Simulation summary

compound  symmetry  theory  V/N [Å3/atom]
NiS$_3$Sr  P6$_3$/mmc  DFT-PBEsol  19.2
Li$_2$SiTe$_3$  Imm2  DFT-PBEsol  28.8